| crystal | symmetry | theory | remark | result |
|---|---|---|---|---|
| ordered SnS0.5Te1.5 | Cm | rVV10 | - | ΔE_f -0.1 eV/atom |
| Al2B3N5 | I-4m2 | AM05 | - | computed VBM–CBM gap 2.4 eV |
| Hf3CB2 | I4/mmm | r2SCAN meta-GGA | - | average DOS within approximately ±0.2 eV of the Fermi level 0.395 states/eV per atom; isotropically averaged Drude plasma energy 6.246 eV; intraband plasma frequency ω_p (E ∥ ab) 6.358 eV; bare c-axis plasma frequency ω_p,c 6.015 eV; bulk resistivity × MFP, directional mean 9.132 10⁻¹⁶ Ω m²; ab-plane ρ × λ 8.851 10⁻¹⁶ Ω m² |
| YNiBi | P63/mmc | HSE06 hybrid DFT | doubtful: the k-mesh, or the interpolation on it, may be too coarse | average DOS within approximately ±0.2 eV of the Fermi level 0.350 states/eV per atom |